Simulation summary

[r2SCAN + transition-state theory with r2SCAN vibrations] AuAl₂ (space group Fm3̄m), 0.2 at.% excess Al (remark: this method missed its lab check on diffusion in compounds; a lower path may exist): Arrhenius activation energy of the Al net-transport diffusion coefficient (not the tracer one) at 300 °C = 2.27 eV, log10 D_Al (cm²/s) at 100 °C, net transport, not tracer = -33.0, log10 D_Al (cm²/s) at 300 °C, net transport, not tracer = -22.3, log10 D_Al (cm²/s) at 400 °C, net transport, not tracer = -19.3, pre-exponential factor of the net-transport (not tracer) diffusion coefficient of Al = 0.004 cm²/s, activation volume ΔV* of the net-transport diffusion coefficient of Al (not the tracer coefficient) = -0.34 atomic volumes
[PBEsol + transition-state theory with r2SCAN vibrations] CuAl (space group C2/m), 0.2 at.% excess Al, cell with β = 125° (remark: the same calculation in r2SCAN missed its lab check on diffusion in compounds; leaves out a mechanism that could be faster; a lower path may exist): activation energy for net-transport (not tracer) diffusion of Al along the a axis at 300 °C = 1.66 eV, log₁₀(D_a / cm² s⁻¹) for net Al transport at 100 °C (non-tracer) = -24.1, log₁₀(D_a / cm² s⁻¹) for net Al transport at 300 °C (non-tracer) = -17.2, log₁₀(D_a / cm² s⁻¹) for net Al transport at 400 °C (non-tracer) = -14.9
[PBEsol + transition-state theory with r2SCAN vibrations] Ru2Al3 (space group I4/mmm), 0.2 at.% excess Ru (remark: the same calculation in r2SCAN missed its lab check on diffusion in compounds; uses lower magnetic states in which it wasn't relaxed; a lower path may exist): activation energy for net-transport (non-tracer) diffusion of Al in the basal plane at 300 °C = 1.92 eV, log10 D of Al (D in cm²/s, net transport, not tracer) at 100 °C, perpendicular to the c axis = -29.8, log10 D of Al (D in cm²/s, net transport, not tracer) at 300 °C, perpendicular to the c axis = -20.7, log10 D of Al (D in cm²/s, net transport, not tracer) at 400 °C, perpendicular to the c axis = -18.2
[RPBE + transition-state theory with r2SCAN vibrations] HfAl (space group Cmcm), stoichiometric crystal (remark: the same calculation in r2SCAN missed its lab check on diffusion in compounds; a lower path may exist): activation energy for net-transport (not tracer) diffusion of Al along the a axis at 300 °C = 3.29 eV, log₁₀(D_a / cm² s⁻¹) for net Al transport at 100 °C (non-tracer) = -45.0, log₁₀(D_a / cm² s⁻¹) for net Al transport at 300 °C (non-tracer) = -29.5, log₁₀(D_a / cm² s⁻¹) for net Al transport at 400 °C (non-tracer) = -25.1
[RPBE + transition-state theory with r2SCAN vibrations] Ni₅Al₃ (space group Cmmm), 0.2 at.% excess Ni, with the a axis shorter than b (remark: the same calculation in r2SCAN missed its lab check on diffusion in compounds; a lower path may exist; a lower form of the defect may exist): activation energy for net-transport (not tracer) diffusion of Al along the a axis at 300 °C = 3.00 eV, log₁₀(D_a / cm² s⁻¹) for net Al transport at 100 °C (non-tracer) = -42.8, log₁₀(D_a / cm² s⁻¹) for net Al transport at 300 °C (non-tracer) = -28.8, log₁₀(D_a / cm² s⁻¹) for net Al transport at 400 °C (non-tracer) = -24.8
[RPBE + transition-state theory with r2SCAN vibrations] Ni2Al3 (space group P-3m1), stoichiometric crystal (remark: the same calculation in r2SCAN missed its lab check on diffusion in compounds; leaves out a mechanism that could be faster; a lower path may exist): activation energy for net-transport (non-tracer) diffusion of Al in the basal plane at 300 °C = 3.09 eV, log10 D of Al (D in cm²/s, net transport, not tracer) at 100 °C, perpendicular to the c axis = -42.9, log10 D of Al (D in cm²/s, net transport, not tracer) at 300 °C, perpendicular to the c axis = -28.4, log10 D of Al (D in cm²/s, net transport, not tracer) at 400 °C, perpendicular to the c axis = -24.3
[PBEsol + transition-state theory with r2SCAN vibrations] PtAl2 (space group Fm-3m), 0.2 at.% excess Al (remark: the same calculation in r2SCAN missed its lab check on diffusion in compounds; a lower path may exist): Arrhenius activation energy of the Al net-transport diffusion coefficient (not the tracer one) at 300 °C = 1.29 eV, log10 D_Al (cm²/s) at 100 °C, net transport, not tracer = -20.4, log10 D_Al (cm²/s) at 300 °C, net transport, not tracer = -14.3, log10 D_Al (cm²/s) at 400 °C, net transport, not tracer = -12.6
[PBEsol + transition-state theory with r2SCAN vibrations] Al₃Ta (space group I4/mmm), 0.2 at.% excess Al, D022 structure (remark: the same calculation in r2SCAN missed its lab check on diffusion in compounds; a lower path may exist): activation energy for net-transport (non-tracer) diffusion of Al in the basal plane at 300 °C = 3.06 eV, log10 D of Al (D in cm²/s, net transport, not tracer) at 100 °C, perpendicular to the c axis = -41.6, log10 D of Al (D in cm²/s, net transport, not tracer) at 300 °C, perpendicular to the c axis = -27.2, log10 D of Al (D in cm²/s, net transport, not tracer) at 400 °C, perpendicular to the c axis = -23.2
[RPBE + transition-state theory with r2SCAN vibrations] Al₃Nb (space group I4/mmm), 0.2 at.% excess Al, D022 structure (remark: the same calculation in r2SCAN missed its lab check on diffusion in compounds; leaves out a mechanism that could be faster; a lower path may exist): E_a of Al net-transport diffusivity (not tracer) at 300 °C, ∥ c = 3.46 eV, lg D of Al parallel to c at 100 °C, mass-transport diffusivity rather than tracer diffusivity, D in cm² s⁻¹ = -46.4, lg D of Al parallel to c at 300 °C, mass-transport diffusivity rather than tracer diffusivity, D in cm² s⁻¹ = -30.1, lg D of Al parallel to c at 400 °C, mass-transport diffusivity rather than tracer diffusivity, D in cm² s⁻¹ = -25.6
[PBEsol + transition-state theory with r2SCAN vibrations] Os2Al3 (space group I4/mmm), 0.2 at.% excess Al (remark: the same calculation in r2SCAN missed its lab check on diffusion in compounds; uses lower magnetic states in which it wasn't relaxed; a lower path may exist): activation energy for net-transport (non-tracer) diffusion of Al in the basal plane at 300 °C = 2.91 eV, log10 D of Al (D in cm²/s, net transport, not tracer) at 100 °C, perpendicular to the c axis = -45.7, log10 D of Al (D in cm²/s, net transport, not tracer) at 300 °C, perpendicular to the c axis = -32.1, log10 D of Al (D in cm²/s, net transport, not tracer) at 400 °C, perpendicular to the c axis = -28.3
[RPBE + transition-state theory with r2SCAN vibrations] Al3Ni (space group Pnma), 0.2 at.% excess Al (remark: the same calculation in r2SCAN missed its lab check on diffusion in compounds; leaves out a mechanism that could be faster; a lower path may exist): E_a of Al net-transport diffusivity (not tracer) at 300 °C, ∥ c = 2.04 eV, lg D of Al parallel to c at 100 °C, mass-transport diffusivity rather than tracer diffusivity, D in cm² s⁻¹ = -27.6, lg D of Al parallel to c at 300 °C, mass-transport diffusivity rather than tracer diffusivity, D in cm² s⁻¹ = -18.0, lg D of Al parallel to c at 400 °C, mass-transport diffusivity rather than tracer diffusivity, D in cm² s⁻¹ = -15.3
[PBEsol + transition-state theory with r2SCAN vibrations] NiAl (space group Pm3̄m), stoichiometric crystal (remark: the same calculation in r2SCAN missed its lab check on diffusion in compounds; a lower path may exist): Arrhenius activation energy of the Al net-transport diffusion coefficient (not the tracer one) at 300 °C = 3.25 eV, log10 D_Al (cm²/s) at 100 °C, net transport, not tracer = -44.7, log10 D_Al (cm²/s) at 300 °C, net transport, not tracer = -29.4, log10 D_Al (cm²/s) at 400 °C, net transport, not tracer = -25.1
[r2SCAN + transition-state theory with r2SCAN vibrations] ZrAl (space group Cmcm), stoichiometric crystal (remark: this method missed its lab check on diffusion in compounds; a lower path may exist): activation energy for net-transport (not tracer) diffusion of Al along the a axis at 300 °C = 3.20 eV, log₁₀(D_a / cm² s⁻¹) for net Al transport at 100 °C (non-tracer) = -44.2, log₁₀(D_a / cm² s⁻¹) for net Al transport at 300 °C (non-tracer) = -29.1, log₁₀(D_a / cm² s⁻¹) for net Al transport at 400 °C (non-tracer) = -24.9, D_0 of Al along the a axis for net transport (not tracer diffusion) = 0.1 cm²/s, activation volume ΔV* of the net-transport diffusion coefficient of Al along a (not the tracer coefficient) = 0.06 atomic volumes
[r2SCAN + transition-state theory with r2SCAN vibrations] Al₂Lu (space group Fd3̄m), stoichiometric crystal (remark: this method missed its lab check on diffusion in compounds; a lower path may exist): Arrhenius activation energy of the Al net-transport diffusion coefficient (not the tracer one) at 300 °C = 2.55 eV, log10 D_Al (cm²/s) at 100 °C, net transport, not tracer = -35.4, log10 D_Al (cm²/s) at 300 °C, net transport, not tracer = -23.4, log10 D_Al (cm²/s) at 400 °C, net transport, not tracer = -20.1, pre-exponential factor of the net-transport (not tracer) diffusion coefficient of Al = 0.09 cm²/s, activation volume ΔV* of the net-transport diffusion coefficient of Al (not the tracer coefficient) = 0.75 atomic volumes
[RPBE + transition-state theory with r2SCAN vibrations] Al₃Lu (space group Pm3̄m), 0.2 at.% excess Lu (remark: the same calculation in r2SCAN missed its lab check on diffusion in compounds; a lower path may exist): Arrhenius activation energy of the Al net-transport diffusion coefficient (not the tracer one) at 300 °C = 1.40 eV, log10 D_Al (cm²/s) at 100 °C, net transport, not tracer = -21.5, log10 D_Al (cm²/s) at 300 °C, net transport, not tracer = -14.9, log10 D_Al (cm²/s) at 400 °C, net transport, not tracer = -13.1
[RPBE + transition-state theory with r2SCAN vibrations] RhAl (space group Pm3̄m), stoichiometric crystal (remark: the same calculation in r2SCAN missed its lab check on diffusion in compounds; a lower path may exist): Arrhenius activation energy of the Al net-transport diffusion coefficient (not the tracer one) at 300 °C = 2.70 eV, log10 D_Al (cm²/s) at 100 °C, net transport, not tracer = -38.9, log10 D_Al (cm²/s) at 300 °C, net transport, not tracer = -26.2, log10 D_Al (cm²/s) at 400 °C, net transport, not tracer = -22.6